Task: estimate the vdW-DF3-opt2 result for Be₈Se₇O in P3m1, No. 156.
Answer: enthalpy of mixing ΔH_mix from the P63mc end members BeO and BeSe 129.8 meV/atom